Computed values

1. clean AlN(10-10) surface, surface N atom (bonded to 3 Al, and to Ga of the adsorbate; 0.1 Å above the adsorbate-free surface's top heavy atom; one of 2 alike) beside reacted GaEt3 (split into C4H10Ga (on Al and N) and C2H5 (on Al)), at a coverage of 1.08/nm²: PBEsol ΔSCF on r2SCAN+rVV10 geometries (remark: its lab check passed, but had no case like this; other products may be lower) core-level N 1s binding energy (from the vacuum level of the adsorbate-free surface, calibrated to one measured line) 401.54 eV, core-level N 1s binding-energy shift (relative to the substrate's own line) 0.19 eV
2. V atom at the [1-100]-axis symmetric tilt grain boundary on the (11-21) plane of hcp Ru, substitutional at the most open Ru site, one solute per 0.84 nm²: r²SCAN (remark: this method missed its lab check) segregation energy from a substitutional site in bulk Ru (negative if bound) -0.33 eV
3. gas-phase dissociative ionization e⁻ + Hf(EtCp)(NMe2) → Hf(EtCp) + NMe2⁺ (rearranged) + 2 e⁻: B2GP-PLYP-D3(BJ)//ωB97X-D3(BJ) (remark: not checked against measurements; spin-contaminated) thermochemical threshold energy at 0 K 9.71 eV
4. CuCl(110), reaction Cu* + Cl* + PMe3(g) → Cu vacancy + CuCl(PMe3)(g) at a top Cu atom (originally bonded to 3 Cl), 1.60 nm² cell: r2SCAN+rVV10 (remark: not checked against measurements; the whole slab distorted, so it may not be the real surface) overall reaction energy per atom removed 0.36 eV